Calculated properties

With DFT-PBEsol, we obtain for a (110)-oriented CsCl-type TiCo surface (d_slab = 10.5 Å) a work function of 4.18 eV.
Calculations on YScInN3 (I4mm, #107) with SevenNet-0 (machine-learned potential) yield an elastic constant C44 of 87.35 GPa, a Poisson's ratio (Hill average) of 0.272, a longitudinal speed of sound in a polycrystal of 6.796 km/s, a transverse speed of sound in a polycrystal of 3.805 km/s and an elastic Debye temperature of 532.9 K.
Calculations on a (001) slab of FeCo3 (≈8-Å-thick layer, film plane {111} in the underlying cubic frame, outermost Fe exchanged for Al) with DFT-PBE yield a calculated band gap of 0.00 eV.
Calculations on As substituting for Ge in Co4GeSi3 (R3) (1 in 4) with DFT-PBE (remark: doubtful: it includes the strain energy of another functional's geometry) yield a substitution energy of 0.52 eV.
Calculations on Va_{O}^0 (3-fold site) in Sr3As2O8 (R-3m, #166) (supercell size: 52 atoms) with DFT-r2SCAN yield a calculated widest gap near the Fermi level of 4.016 eV and a calculated gap between filled and empty levels of 4.016 eV.
Calculations on pyrite-type platinum diphosphide (Pa-3, #205) with DFT-PBEsol yield a lattice constant a of 5.702 Å, a density of 9.211 g/cm³, a mean distance to the nearest neighbour of 2.258 Å and a shortest distance between two atoms of 2.191 Å. Experimentally, it has a = 5.695 Å (C2) and a density of 9.25 g/cm³ (pyrite type, 298 K).
Calculations on a (11-20)-oriented Ga2Al2As3Sb surface (R3m, #160) (d_slab = 8.2 Å) with DFT-PBEsol yield an ionization energy of 5.01 eV.
Calculations on a (11-20)-oriented GaAlSb2 surface (R3m, #160) (d_slab = 4.4 Å) with revPBE yield an electron affinity of 3.45 eV.
Calculations on BiSbSeTe2 (R3m, #160) with PET-MAD-S 1.6+D3(BJ) (machine-learned potential) yield a shear modulus (Hill average) of 18.94 GPa, a Young's modulus (Hill average) of 47.45 GPa, an elastic constant C11 of 68.26 GPa, an elastic constant C12 of 20.30 GPa, an elastic constant C13 of 19.53 GPa and an elastic constant C33 of 40.87 GPa.
With r²SCAN+D4, we obtain for a 2D sheet of TeSeO6 (C2, #5) (2 ML) an electron affinity of 6.54 eV.
Calculations on Si_{Al} (site 2 of 2) in GaAl3As4 (P-3m1, #164) (sublattice concentration 1/12) with DFT-PBEsol yield a density of states within about 0.4 eV of the Fermi level of 0.303 states/eV per atom.
Calculations on the (110) surface of TiVMnFe (P4mm) (6.1 Å film) with DFT-PBEsol (remark: doubtful) yield a density of states within about 0.2 eV of the Fermi level of 1.297 states/eV per atom.
Calculations on a (11-20)-oriented Si2GeSn surface (P3m1, #156) (H-passivated thin film, t = 4.0 Å) with DFT-PBE yield an electron affinity of 2.90 eV.
With DFT-PBE, we obtain for γ-silicon nitride a density of 3.943 g/cm³, a mean distance to the nearest neighbour of 1.817 Å, a lattice constant a of 7.789 Å and a mean distance from Si to its 4 nearest neighbours of 1.856 Å. Experimentally, it has a density of 4 g/cm³ (γ) and a = 7.738 Å (spinel-type high-pressure modification).
With DFT-PBE, we obtain for Pb_{Bi} in tetragonal scheelite bismuth vanadate (sublattice concentration 1/4) (remark: doubtful: it includes the strain energy of another functional's geometry) a substitution energy of 1.31 eV.
With MACE-MPA-0 (machine-learned potential), we obtain for a (110)-oriented LaZn2 surface (Imma, #74) (d_slab = 9.8 Å) a surface energy of 1.01 J/m2.